DFT results

magnesium dititanate (MgTi2O5) (space group Cmc21) | DFT-HSE06 | computed energy gap 4.49 eV; vs lab value: MgTi2O5 (Cmcm): band gap 3.6 eV (298 K)
dicalcium manganate (Ca2MnO4) (space group I4/mmm) | DFT-HSE06 | computed energy gap 2.56 eV
C8H5BF3IO4 (space group P-1) | DFT-HSE06 | computed energy gap 4.34 eV
LiGd(CO3)2 (space group C2/c) | DFT-HSE06 | computed energy gap 6.66 eV
CsHgPdF5 (space group Imma) | DFT-HSE06 | computed energy gap 2.66 eV
C2H6N4S (space group C2/c) | r²SCAN+rVV10 | computed energy gap 3.40 eV
Ba4PIBr2 (space group P2/m) | DFT-HSE06 | computed energy gap 0.00 eV
CsGdCdTe3 (space group Cmcm) | DFT-HSE06 | computed energy gap 2.24 eV